Simulation summary

Formula; Symmetry; Case; Method; Remark; Result
Al4Cu2NiIr; Cmm2, orthorhombic; neutral antisite Ir on the Cu sublattice, supercell size: 32 atoms; AM05; -; density of states within about 0.4 eV of the Fermi level 0.223 states/eV per atom
In3AlAs4; R-3m; Sn substituting for In (site 2 of 2), 1 in 12; LDA; -; density of states within about 0.4 eV of the Fermi level 0.471 states/eV per atom
W5V4Nb; P4/mmm, tetragonal; -; HSE06; -; theoretical band gap 0.00 eV
Au4Pd5Mg4; P-1, triclinic; In at the Pd position (next to 3 Au, 5 Mg and 4 Pd), site fraction 1/10; HISS; -; density of states within about 0.4 eV of the Fermi level 0.245 states/eV per atom
Pb2HgS3; C2/m; (100) surface, 18.0 Å film; SCAN+rVV10; -; ionization energy 4.66 eV
InGeS3; C2/m, monoclinic; atomically thin sheet, 2-layer stack; r2SCAN+D3(BJ); -; electron affinity 4.78 eV
TiInCu3Se4; P-43m, cubic; -; HSE06; -; volume 24.9 Å³ per atom
Sc8GeAs5; I-4, tetragonal; neutral missing Sc atom (site 2 of 2), 28-atom cell, chemical potentials of the pure elements; r2SCAN+SOC; doubtful: it includes the strain energy of another functional's geometry; formation energy 1.41 eV
Ru3LaBa4O12; R-3m, rhombohedral; Ir at the Ru position (site 1 of 2), site fraction 1/6; r2SCAN; not the ground state; "density of states within about 0.4 eV of the Fermi level 0.212 states/eV per atom; spin polarisation near the Fermi level -77.57 %; net spin moment of the cell 9 μB; largest spin moment on one atom 1.177 μB"
Al5Co4V (101) surface; P4/mmm, tetragonal; 5.5 Å thick; r2SCAN; -; "density of states within about 0.2 eV of the Fermi level 0.396 states/eV per atom; spin polarisation near the Fermi level 4.80 %; largest spin moment on one atom 1.785 μB"
Pb2FeLiO6 (010) surface; C2/c, monoclinic; 7.9 Å thick; HSE06; not the ground state; largest spin moment on one atom 3.506 μB
SnHfSe4; P21/m, monoclinic; atomically thin sheet, 2-layer stack; HSEsol; -; theoretical smallest direct gap 1.703 eV
AlNbHf2 (010) surface; Cmcm, orthorhombic; 9.9 Å thick; r2SCAN; -; density of states within about 0.2 eV of the Fermi level 1.128 states/eV per atom
MoWTa (100) surface; Fmm2, orthorhombic; 4.8 Å thick; r2SCAN; -; work function 3.96 eV
BiNbO4; I41/a; neutral Nb-on-Bi antisite, 24-atom cell, from the pure elements; SevenNet-l3i5 (machine-learned potential); -; formation energy -0.47 eV
Cu2NpGe2 (100) surface; I4/mmm, tetragonal; 4.0 Å thick; PBEsol; -; surface energy 1.57 J/m²
Ge2BiSb3Te8; Pm, monoclinic; atomically thin sheet, 2-layer stack; r2SCAN+rVV10; -; cleavage energy 0.33 J/m²
Al2FeLiO6 (010) surface; C2/m, monoclinic; 4.2 Å thick; r2SCAN+rVV10; not the ground state; largest spin moment on one atom 2.689 μB
Al4Cu3PtLa2; C222, orthorhombic; Pb at the Al position (site 2 of 3), site fraction 1/12; PBEsol; -; density of states within about 0.4 eV of the Fermi level 0.621 states/eV per atom
NbHfO4; P-421m, tetragonal; neutral missing Hf atom, supercell size: 24 atoms; r2SCAN; -; "mean outward shift of the defect site's first shell of neighbours 0.176 Å; largest shift of a host atom 0.265 Å"
Cu2Sr3Ge3 (110) surface; Cmcm, orthorhombic; 7.9 Å thick; vdW-DF3-opt1; doubtful: it includes the strain energy of another functional's geometry; surface energy 0.99 J/m²
Mo4W5Nb (110) surface; P4/mmm, tetragonal; 4.5 Å thick; PBEsol; -; surface energy 3.17 J/m²
SnHgCs2Te4 (100) surface; I-42m, tetragonal; 13.5 Å thick; r2SCAN+D3(BJ); -; theoretical smallest direct gap 1.284 eV
ordered Mg0.25Zn0.75O; I4/mmm, tetragonal; neutral missing Mg atom, supercell size: 40 atoms; LDA; doubtful; net spin moment of the cell 0.000 μB
CoMn2O6; -; atomically thin sheet; PBEsol; not the ground state; largest spin moment on one atom 2.505 μB
ZB gallium monoarsenide; -; vanadium at the Ga position, site fraction 1/16; PBEsol; -; substitution energy 1.42 eV
Zn2CdS3 (10-10) surface; P31m, trigonal; 11.7 Å thick; HSE06; -; electron affinity 3.49 eV
AlGa2P3; Cm, monoclinic; neutral missing P atom (site 3 of 6), supercell size: 36 atoms; r2SCAN; doubtful: the moment doesn't fit the electron count, so bands are partly filled on this k-mesh; "theoretical widest gap near the Fermi level 1.031 eV; theoretical gap between filled and empty levels 0.000 eV"
Ga2Zn4Ba3; C2/m, monoclinic; neutral missing Ga atom, supercell size: 27 atoms; PBEsol; -; density of states within about 0.4 eV of the Fermi level 0.858 states/eV per atom
In8Te2Se3S3; Cm; -; rVV10; -; volume 31.1 Å³ per atom
CdNi4Pr; F-43m, cubic; Hg at the Cd position, site fraction 1/4; PBEsol; -; "density of states within about 0.4 eV of the Fermi level 1.738 states/eV per atom; spin polarisation near the Fermi level 69.53 %; net spin moment of the cell 4.077 μB; largest spin moment on one atom 1.631 μB"
CsKHgTe; P4222; -; HSE06; -; "density 4.967 g/cm³; mean distance to the nearest neighbour 3.689 Å; lattice constant a 8.719 Å; lattice constant c 8.800 Å; mean distance from K to its 8 nearest neighbours 3.694 Å"